Calculated properties

crystal & case & theory & remark & Φ$_{coated}$ − Φ$_{uncoated}$ [eV] \\
\hline
bare Ru(0001) & ordered monolayer of the amine C10H6F17N (R-NH2 → RNH2*, R = 1H,1H,2H,2H-perfluorodecyl), 2.27 molecules per nm², 1 per cell & BEEF-vdW on rev-vdW-DF2 geometries & this kind of calculation missed its lab check; such changes were mostly too negative & -0.98 \\